{"formula": "SnSiAs2", "sg": "I-42d", "xc": "PET-OMAD-S (machine-learned potential)", "ΔE_f [eV per atom]": 0.11}